First-principles data

reaction of the OH⁻ anion with SiH₂(GeH₃)–GeH₃ (model compound for SiGe) that cleaves the Si–Ge linkage in water, associative pathway, 4 additional explicit waters, etchant concentration 1 mol/L
functional: PBE0-D3(BJ)/SMD//B3LYP-D4
remark: this method missed its lab check; no saddle was found, so a constrained structure stands in for it
G(TS2) − G(separated reactants) for the Si–Ge bond-breaking step at 25 °C: 47.5 kJ mol⁻¹

reaction of the HF₂⁻ anion with Si(GeH₃)(SiH₃)(OH)–GeH₃ (model compound for SiGe) that cleaves the Si–Ge linkage in water, associative pathway, 3 additional explicit waters, etchant concentration 1 mol/L
functional: PBE0-D3(BJ)/SMD//B3LYP-D4
remark: this method missed its lab check; no saddle was found, so a constrained structure stands in for it
G(TS2) − G(separated reactants) for the Si–Ge bond-breaking step at 25 °C: 64.0 kJ mol⁻¹

F⁻-induced scission of the Ti–O bond of TiF₃-OSi(OH)₃ (a model cluster for Ti silicate) in water, with 3 extra explicit water molecules and 1 M etchant, route where the new group first attaches to the metal
functional: LC-ωPBE-D3(BJ)/SMD//B3LYP-D4
remark: this method missed its lab check; the vibrations don't confirm a saddle; includes the metal's uptake of water; the metal may hold too few waters; forms with a further bridge, which can be much lower, were left out
G(TS2) − G(separated reactants) for the Ti–O bond-breaking step at 25 °C: -30.1 kJ mol⁻¹

hydrolytic Si–O bond scission by water alone in aqueous Si(OH)₃-OAl(OH)₂(H₂O) (a molecular model of aluminum silicate), associative reaction in pure water with 3 more waters included explicitly
functional: PBE0-D3(BJ)/SMD//B3LYP-D4
remark: this method missed its lab check; includes the metal's uptake of water; the metal may hold too few waters; forms with a further bridge, which can be much lower, were left out
ΔG(separated reactants → TS2) at 25 °C (H transfer): 53.4 kJ mol⁻¹

NH₄⁺-assisted cleavage by F⁻ of the Si–N bond in a Si(CH₃)₃-NHSiH₃ cluster representing SiCN in water, associative reaction path, 1 M etchant as a preformed complex, 3 added explicit waters
functional: LC-ωPBE-D3(BJ)/SMD//B3LYP-D4
remark: this method missed its lab check; in ωB97M-V/SMD it lies below a neighboring minimum, so is no barrier from that side
G(TS2) − G(separated reactants) for the Si–N bond-breaking step at 25 °C: 40.0 kJ mol⁻¹

the aqueous cleavage of the Si-Si bond of SiH3-SiH3 (a cluster model of silicon) by HF, 4 further explicit waters, etchant at 1 mol/L, associative path
functional: r2SCAN-D4/SMD//B3LYP-D4
remark: this method missed its lab check; a structure keeps a stray imaginary mode
free-energy change at 25 °C on going from the separated reactants to the second transition state (in which Si–Si breaks and H is transferred): 97.7 kJ mol⁻¹

aqueous cleavage of the Si-Ge bond of Si(OH)-Ge at a corner of a ten-atom cage cut from silicon and capped with H, as on a (111) face, with Si elsewhere (a cluster model of SiGe) by HF2⁻, associative pathway, 3 additional explicit waters, etchant concentration 1 mol/L
functional: PBE0-D3(BJ)/SMD//B3LYP-D4
remark: this method missed its lab check; no saddle was found, so a constrained structure stands in for it
G(TS2) − G(separated reactants) for the Si–Ge bond-breaking step at 25 °C: 64.8 kJ mol⁻¹

reaction SiH₂(SiH₃)-SiH₃ + F⁻ (Si-Si cleavage, aqueous, Si cluster model), associative pathway, 6 additional explicit waters, etchant concentration 1 mol/L
functional: ωB97M-V/SMD//B3LYP-D4
remark: this method missed its lab check; no saddle was found, so a constrained structure stands in for it
relative Gibbs energy of TS2 (Si-Si cleavage, 25 °C, separated reactants = 0): 86.3 kJ mol⁻¹
ΔG(TS3, Si–O formation) vs. separated reactants at 25 °C: 94.6 kJ mol⁻¹

wet-etch scission of the Si-Si bond of the phosphorus-doped silicon model cluster Si(OH)₃-SiH₂PH₂ by OH⁻, associative pathway, 3 additional explicit waters, etchant concentration 1 mol/L
functional: ωB97M-V/SMD//B3LYP-D4
remark: this method missed its lab check; in ωB97M-V/SMD it lies below a neighboring minimum, so is no barrier from that side
relative Gibbs energy of TS2 (Si-Si cleavage, 25 °C, separated reactants = 0): 11.9 kJ mol⁻¹

Nb–N bond cleavage in NbO(OH)₂-NHNbO(OH)₂ (a cluster model of an oxidized niobium nitride surface) by HF in aqueous solution, with 3 extra explicit water molecules and 1 M etchant, route where the new group first attaches to the metal
functional: PBE0-D3(BJ)/SMD//B3LYP-D4
remark: this method missed its lab check; in ωB97M-V/SMD it lies below a neighboring minimum, so is no barrier from that side; includes the metal's uptake of water; the metal may hold too few waters; forms with a further bridge, which can be much lower, were left out
ΔG(separated reactants → TS2) at 25 °C (H transfer): -40.8 kJ mol⁻¹

reaction in which Br₂ in water oxidizes the aluminum–nitrogen bond of the AlN model cluster Al(OH)₂(H₂O)-NH₂, 3 additional explicit water molecules, 1 M etchant, stepwise oxidation
functional: PBE0-D3(BJ)/SMD//B3LYP-D4
remark: this method missed its lab check; no saddle was found, so a constrained structure stands in for it; includes the metal's uptake of water; the metal may hold too few waters
relative Gibbs energy of TS2 (Br-Br cleavage, 25 °C, separated reactants = 0): 45.6 kJ mol⁻¹

the aqueous cleavage of the Si-O bond of Si(OSiH3)2(OH)-OH (a cluster model of SiO2) by HF with H3PO4, 3 further explicit waters, etchant at 1 mol/L, its parts already together, associative path
functional: ωB97M-V/SMD//B3LYP-D4
remark: this method missed its lab check; in ωB97M-V/SMD it lies below a neighboring minimum, so is no barrier from that side
ΔG(separated reactants → TS2) at 25 °C (H transfer): 30.6 kJ mol⁻¹

reaction Si(OH)F₂-OSiH₃ + HF + H₃PO₄ (aq, Si-O cleavage, SiO₂ cluster model), associative reaction path, 1 M etchant as a preformed complex, 3 added explicit waters
functional: ωB97M-V/SMD//B3LYP-D4
remark: this method missed its lab check
ΔG(separated reactants → TS2) at 25 °C (H transfer): 41.6 kJ mol⁻¹
relative Gibbs energy of the adduct INT2 (25 °C, separated reactants as zero): 35.4 kJ mol⁻¹